Simulation summary

- cubic yttrium sesquioxide, vacancy-N pair (V<sub>O</sub>–N<sub>O</sub>), charge 0, spin 1/2, about C1 symmetry, nucleus: O with 4 Y at 2.18 to 2.35 Å, 6.21 Å from the atom with the most spin: r2SCAN on HSE06 geometries quadrupole coupling eQVzz/h of ¹⁷O -0.86 MHz, net spin on the atom (in its Voronoi cell) 0.011 electrons
- cubic diindium trioxide, F-Zn pair (F<sub>i</sub>–Zn<sub>In</sub>), charge -1, spin 1/2, on the In site with 6 O at a mean 2.18 Å, about C1 symmetry, nucleus: In with 6 O at 2.13 to 2.27 Å, 2.27 Å from the atom with the most spin: PBEsol on HSE06 geometries quadrupole coupling eQVzz/h of ¹¹⁵In 90.5 MHz, net spin on the atom (in its Voronoi cell) -0.004 electrons